Simulation summary

r²SCAN gives AgTeF<sub>6</sub> [#225] a density of states within about 0.2 eV of the Fermi level of 0.175 states/eV per atom.
r2SCAN+rVV10 gives the (11-20) surface of BaNiCu2 [R-3m] (4.2 Å film) a density of states within about 0.2 eV of the Fermi level of 0.674 states/eV per atom.
GGA-PBEsol predicts that the LaPd<sub>5</sub>Al<sub>2</sub> (100) surface [#139] (6.2 Å slab) (remark: doubtful) has a density of states within about 0.2 eV of the Fermi level of 0.358 states/eV per atom.
DFT-LDA predicts that the (001) surface of Sc5SnBi4 [I4/m] (8.9 Å film) has a density of states within about 0.2 eV of the Fermi level of 0.492 states/eV per atom.
GGA-PBEsol gives the Y<sub>3</sub>Ir (100) surface [#62] (7.2 Å slab) a density of states within about 0.2 eV of the Fermi level of 1.330 states/eV per atom.
r²SCAN gives the Y<sub>3</sub>Ge<sub>2</sub> (101) surface [#127] (5.5 Å slab) a density of states within about 0.2 eV of the Fermi level of 0.925 states/eV per atom.
GGA-PBEsol gives the WPt<sub>2</sub>Ni<sub>2</sub> (110) surface [#12] (9.5 Å slab) a density of states within about 0.2 eV of the Fermi level of 0.875 states/eV per atom.
r2SCAN-L predicts that a freestanding sheet of WSnS<sub>2</sub>Se<sub>2</sub> [#8] (number of layers: 3) has a density of states within about 0.2 eV of the Fermi level of 0.326 states/eV per atom.
DFT-LDA gives Hf<sub>2</sub>FeIn [#123] a density of states within about 0.2 eV of the Fermi level of 1.021 states/eV per atom.
r2SCAN+SOC predicts that the Ti<sub>2</sub>TaAl<sub>3</sub> (010) surface [#65] (17.8 Å slab) has a density of states within about 0.2 eV of the Fermi level of 0.650 states/eV per atom.
GGA-PBEsol gives a (101)-cut slab of Hf<sub>5</sub>AlPb<sub>2</sub> (~7 Å thick) a density of states within about 0.2 eV of the Fermi level of 0.941 states/eV per atom.
optB88-vdW gives ScRh<sub>4</sub>Ga<sub>3</sub> [#166] a density of states within about 0.2 eV of the Fermi level of 0.307 states/eV per atom.